{"compound": "CrPd₃", "space_group": "#139", "method": "WC", "density of states within about 0.2 eV of the Fermi level [states/eV per atom]": 1.322, "spin polarisation near the Fermi level [%]": 53.78, "largest spin moment on one atom [μB]": 2.704}
{"compound": "BaNiGe₂", "space_group": "#63", "method": "r2SCAN", "bulk modulus [GPa]": 69}
{"compound": "C₄H₅NO₄Se", "space_group": "#2", "system": "+1.6% [010] uniaxial strain", "method": "r²SCAN+D3(BJ)", "volume [Å³ per atom]": 10.4}
{"compound": "V₃Ni₄", "space_group": "#139", "method": "MACE-MPA-0 (machine-learned potential)", "bulk modulus [GPa]": 187}
{"compound": "CaLa₂CoBi", "space_group": "#74", "system": "ε_biax = +1% in the (001) plane, all other strains zero", "method": "SevenNet-l3i5 (machine-learned potential)", "energy relative to the unstrained cell [meV/atom]": 1.743, "mean in-plane stress, positive in tension [GPa]": 0.870}
{"compound": "BaAl₂Ga₂O₇", "space_group": "#176", "method": "PBEsol", "hole mass (harmonic mean over directions) [m_e]": 2.231}
{"compound": "PdNi2B", "space_group": "Cmcm", "system": "+0.5% biaxial strain in the (001) plane", "method": "r2SCAN", "reflectance at 589 nm [%]": 63.68, "refractive index at 589 nm": 2.240, "extinction coefficient at 589 nm": 3.764, "refractive index at 193 nm": 1.546, "extinction coefficient at 193 nm": 1.777}
{"compound": "In₂AlGa₂P₄As", "space_group": "#8", "system": "+1.2% [100] uniaxial strain", "method": "HSE06", "lattice constant a [Å]": 21.06, "lattice constant b [Å]": 4.005, "lattice constant c [Å]": 5.666, "density [g/cm³]": 4.300, "mean distance to the nearest neighbour [Å]": 2.419, "shortest distance from In to its first shell of neighbours [Å]": 2.529}
{"compound": "Nb₂MoGe₂", "space_group": "#127", "method": "rMS-RPBEl", "volume [Å³ per atom]": 16.1}
{"compound": "ordered SnS₀.₂Te₀.₈", "space_group": "#166", "system": "(10-10) in-plane biaxial strain of -1%", "method": "GAM", "energy relative to the unstrained cell [meV/atom]": -1.186, "mean in-plane stress, positive in tension [GPa]": -0.333}
{"compound": "MgHg3S2Se2", "space_group": "R3m", "method": "PBEsol", "bulk modulus [GPa]": 54}
{"compound": "C21H12OSe2", "space_group": "P2/c", "method": "r²SCAN+rVV10", "mean electron effective mass [electron masses]": 2.64}
{"compound": "Ti₄InO₃", "space_group": "#194", "method": "MACE-MPA-0 (machine-learned potential)", "lowest optical phonon at the zone centre (negative if imaginary) [cm⁻¹]": 43.97}
{"compound": "AlB5N3P3", "space_group": "Amm2", "method": "r²SCAN+rVV10", "formation energy [eV per atom]": -0.25}
{"compound": "Sc₈Ge₄TeSe₃", "space_group": "#166", "system": "with the lattice vectors of Sc₈Si₄TeSe₃", "method": "r2SCAN", "remark": "doubtful: differences from other cells or methods may come from unequal k-meshes, smearings or other settings", "shear modulus (Hill average) [GPa]": 49.54, "Young's modulus (Hill average) [GPa]": 123.3, "elastic constant C11 [GPa]": 140.3, "elastic constant C12 [GPa]": 46.97, "elastic constant C13 [GPa]": 52.99, "elastic constant C33 [GPa]": 137.4}
{"compound": "NbVO₄", "space_group": "#31", "method": "r2SCAN", "density of states within about 0.4 eV of the Fermi level [states/eV per atom]": 0.356, "spin polarisation near the Fermi level [%]": 75.21, "shear modulus (Hill average) [GPa]": 52.93, "Young's modulus (Hill average) [GPa]": 134.6, "largest spin moment on one atom [μB]": 1.600, "Poisson's ratio (Hill average)": 0.272}
{"compound": "MnCl₂", "space_group": "#125", "method": "optB88-vdW", "largest spin moment on one atom [μB]": 4.413}
{"compound": "CaPb2SnTe3S", "space_group": "Pm", "method": "r2SCAN", "mean electron effective mass [electron masses]": 0.31}
{"compound": "Ni2GeSi", "space_group": "Pmc21", "method": "r2SCAN", "longest distance from Ni to its first shell of neighbours [Å]": 2.749}
{"compound": "Zr₃Ta₃In₂", "space_group": "#107", "system": "with the lattice vectors of Ta₃Nb₃In₂", "method": "PBEsol", "elastic constant C33 [GPa]": 221.0, "elastic constant C44 [GPa]": 94.85, "Poisson's ratio (Hill average)": 0.333, "longitudinal speed of sound in a polycrystal [km/s]": 4.817, "transverse speed of sound in a polycrystal [km/s]": 2.412, "elastic Debye temperature [K]": 305.4}
{"compound": "BaCa₂CdSi₂O₈", "space_group": "#164", "method": "SevenNet-0 (machine-learned potential)", "remark": "without LO-TO splitting", "highest zone-center phonon frequency [cm⁻¹]": 967}
{"compound": "ScPdSb2", "space_group": "P4/nmm", "method": "PBEsol", "bulk modulus [GPa]": 86}
{"compound": "Sn2HfS4Se2", "space_group": "C2/m", "method": "r²SCAN+D3(BJ)", "mean distance from the Hf site to its 6 nearest neighbours [Å]": 2.634}
{"compound": "Co4Ga3Ge", "space_group": "R3", "method": "HSE06", "density of states within about 0.2 eV of the Fermi level [states/eV per atom]": 0.137, "spin polarisation near the Fermi level [%]": 78.14, "largest spin moment on one atom [μB]": 1.497}